DFT results

compound  symmetry  system  method  remark  surface energy γ [J/m^2]
thallium tin sulfide Tl2Sn2S3  I2_13  (110) slab  r2SCAN+rVV10  -  0.27
(201) C5H5N3S3 surface  C2/c  -  r2SCAN+rVV10  perhaps lowered by a distortion  0.22
BiPO4  Cmcm  (021) surface  r2SCAN  -  0.46
MnPd4H  Amm2  (115) surface  r2SCAN  -  1.30
Ca2SiO4  Pc  (010) surface  r2SCAN  -  1.20
magnesium molybdenum oxide Mg3MoO6  R3  (10-14) slab  r2SCAN  may be polar  1.18
barium chloride (BaCl2)  P6_3/mmc  (0001) slab  r2SCAN+rVV10  perhaps lowered by a distortion  0.36
sodium cobalt aluminum oxide Na2CoAlO4  R-3m  (01-12) slab, spin-unpolarized  r2SCAN  -  1.45
Fe9Si  R-3m  (0001) surface  r2SCAN  -  2.40
(01-12) Al1 Hf2 Ir1 Li2 Pt1 Sn1 surface  R3m  -  r2SCAN  may be polar  1.71
(010) K1 La5 Li1 Mo1 O18 Tc4 surface  Pc  -  r2SCAN  -  1.30
(214) intermetallic Mo3Cr surface  P4/nmm  -  r2SCAN  -  2.98